elementary step CNH* + * → NH* + C* on Mo(321) by optB88-vdW//rev-vdW-DF2 (remark: not checked against measurements) -> ΔrE for separately adsorbed species -0.77 eV
bare Ru(0001), reaction MoCl5 → MoCl5* (between the inhibitors) at a full inhibitor layer of butanethiol (bound by BuSH → C4H9S* + ½ H2; 5.7 per nm²), less one molecule per cell,, 1.57 nm² cell by rev-vdW-DF2//r2SCAN+rVV10 (remark: not checked against measurements; the inhibitors move aside, over an unknown barrier) -> reaction energy from the separated reactants to the adsorbed products -2.94 eV